First-principles data

Crystal; Symmetry; Theory; Maximum site-projected spin moment [Bohr magnetons]
rhombohedral InBiCr₂O₆; R3; r²SCAN; 2.909